DFT results

[harmonic transition-state theory on RPBE//rev-vdW-DF2] reaction Mo(CH2CHCH2)Cp(CO)2* → MoCp(CO)2* + CH2CHCH2* on Mo(110) precovered with 11.4 H per nm², surface cell area 1.75 nm² (remark: an adsorbed state may be short-lived; the path may rise further; only an estimate, as no saddle converged; may be too fast, as any rise to the separated fragments isn't counted): log10 of the forward rate constant in s⁻¹ (200 °C) = 10.8, log10 of the forward rate constant in s⁻¹ (300 °C) = 11.2, log10 of the forward rate constant in s⁻¹ (400 °C) = 11.6
[harmonic transition-state theory on rev-vdW-DF2] cyclo[C(C(C)(CH))CCC(CH3)(O)CHCH]* + O* → cyclo[C(C(C)2)CCC(CH3)(O)CHCH]* + OH* on Ru(10-11) (remark: this method missed its lab check on barriers): log10 of the forward rate constant in s⁻¹ (200 °C, per site at unit coverages) = -5.6, log10 of the forward rate constant in s⁻¹ (300 °C, per site at unit coverages) = -2.3, log10 of the forward rate constant in s⁻¹ (400 °C, per site at unit coverages) = 0.1, log10 of the backward rate constant in s⁻¹ (300 °C, per site at unit coverages) = 4.7